DFT results

r2SCAN on r2SCAN+rVV10 geometries gives a substrate-free ZrO2 film with a thickness of 6 cation layers, cut parallel to the (010) plane of the polar Pca21 crystal (polar axis c, 2×1 cell, bare, doped with 2 N for O and 1 O vacancy per 54 Å² cell, dopants in the outermost cation layer) (remark: not checked against measurements) a nitrogen incorporation energy with uptake of NH3 and release of H2O of 2.578 eV per N and a vacuum-level offset of the doped film minus that of the undoped film (dopant-side face relative to the opposite face) of -1.06 eV.